Simulation summary

Cd$_{4}$Mg$_{2}$S$_{4}$SeTe in Cm, no. 8 / GLLB-SC / electron band mass 0.20 m_e
AsAu$_{3}$Ba$_{6}$P$_{2}$ in Immm, no. 71 / SOGGA11 / mean atomic volume 31.7 Å^3/atom
ordered LaRuIrAs$_{1.5}$P$_{0.5}$ in C2, no. 5 / HISS / electronic DOS in a window of about ±0.4 eV centered on the Fermi energy 0.309 states/eV per atom
SC16 AsGa, tin substituting for gallium (Sn$_\text{Ga}$), substituted fraction x = 1/32 / PBEsol (remark: doubtful) / ΔE$_{sub}$ 0.64 eV
Al$_{4}$Co$_{2}$Ni$_{3}$Ti in P4mm, no. 99, zinc substituting for aluminum (Zn$_\text{Al}$) (site 2 of 4), 12.5% Zn substitution / vdW-DF2 / electronic DOS in a window of about ±0.4 eV centered on the Fermi energy 0.631 states/eV per atom / spin polarisation in the vicinity of the Fermi level 3.50 % / total spin magnetic moment of the cell 0.778 μB / maximum site-projected spin moment 0.261 μB
ordered WS$_{1.5}$Se$_{0.5}$ in Pc, no. 7 / HSE06+D3 / calculated electronic band gap 1.66 eV
Ca$_{2}$O$_{3}$Sc in Immm, no. 71, (001) surface, t$_{film}$ = 19.7 Å / HSE06 / calculated electronic band gap 0.00 eV
In in P6$_{3}$/m, no. 176, (10$\bar{1}$0) surface, t$_{film}$ = 10.1 Å / BLYP / electronic DOS in a window of about ±0.2 eV centered on the Fermi energy 0.346 states/eV per atom
famatinite-type Cu$_{3}$SbSe$_{4}$, zirconium substituting for antimony (Zr$_\text{Sb}$), substituted fraction x = 1/4 / r2SCAN+SOC (remark: doubtful: it includes the strain energy of another functional's geometry) / ΔE$_{sub}$ -3.18 eV
Ca5SbP2 in Fmmm, C substituting for P, 1 in 8 / r2SCAN+SOC / electronic DOS in a window of about ±0.4 eV centered on the Fermi energy 0.268 states/eV per atom
HfZr2Ag in P4/mmm, (110) surface, 4.4 Å film / HSE06 / calculated electronic band gap 0.00 eV
tavorite-type FFeO$_{4}$S in C2/c, no. 15, nickel substituting for iron (Ni$_\text{Fe}$), substituted fraction x = 1/4 / PBEsol (remark: not the ground state) / calculated E$_{gap}$ (HOMO-LUMO) 0.000 eV
Sc3RuRh2Ga3 in P-62m, (10-10) surface, 18.9 Å film / r2SCAN / workfunction 3.88 eV
AlCrHfRu in F$\bar{4}$3m, no. 216, titanium substituting for chromium (Ti$_\text{Cr}$), substituted fraction x = 1/8 / LDA / ΔE$_{sub}$ -0.13 eV
ordered Hg$_{0.5}$Zn$_{0.5}$S$_{0.75}$Te$_{0.25}$ in P3m1, no. 156, (11$\bar{2}$0) surface, t$_{film}$ = 8.1 Å / r2SCAN / CBM depth below vacuum 4.17 eV
LaScSe$_{2}$, (11$\bar{2}$0)-oriented film, around 12 Å in thickness, indices relative to the ordered structure's axes, outermost La exchanged for Lu / MGGAC / workfunction 2.96 eV
Ba3FeSb2O6 in P-3m1, (10-10) surface, 5.0 Å film / PBEsol (remark: not the ground state) / electronic DOS in a window of about ±0.2 eV centered on the Fermi energy 0.425 states/eV per atom / spin polarisation in the vicinity of the Fermi level -40.46 % / maximum site-projected spin moment 2.722 μB
CoRu$_{3}$Si$_{5}$W in P4mm, no. 99, (110) surface, t$_{film}$ = 8.2 Å / r2SCAN+rVV10 / γ$_{surf}$ 1.76 J/m^2
In3Ga5Se6S2 in P3m1, neutral Li interstitial, 48-atom cell, from the pure elements / PET-OMAD-S+D3(BJ) (machine-learned potential) / E$_{f}$ -1.19 eV
ordered Cd$_{0.75}$Zn$_{0.25}$S$_{0.25}$Te$_{0.5}$Se$_{0.25}$ in Pm, no. 6 / PBEsol / calculated electronic band gap 0.00 eV
ordered ZrS$_{1.75}$Se$_{0.25}$ in P3m1, no. 156, tantalum substituting for zirconium (Ta$_\text{Zr}$) (site 2 of 4), substituted fraction x = 1/12 / PBEsol0 / calculated E$_{gap}$ (HOMO-LUMO) 0.000 eV
Gd3Cu3Sb4 in I-43d, neutral Cu vacancy, 40-atom cell, from the pure elements / r2SCAN / E$_{f}$ 0.36 eV
Pt$_{3}$RhSb$_{8}$ in R$\bar{3}$, no. 148 / r2SCAN / a-axis lattice constant 9.183 angstrom / c-axis length 11.20 angstrom
Al$_{2}$Ni$_{4}$ScTi in P4/mmm, no. 123, tungsten substituting for titanium (W$_\text{Ti}$), substituted fraction x = 1/4 / r2SCAN / electronic DOS in a window of about ±0.4 eV centered on the Fermi energy 0.638 states/eV per atom